First-principles data

DFT-HSE06 gives Fr6H2BrF3 [Cm] (remark: doubtful: the cell and its end members may not have kept one structure) a ΔE_mix vs. P-3m1 Fr3HF2 and P-3m1 Fr3HBr2 of 27.47 meV per atom.
DFT-HSE06 gives Fr6H2Br3F [Cm] a ΔE_mix vs. P-3m1 Fr3HF2 and P-3m1 Fr3HBr2 of 22.11 meV per atom.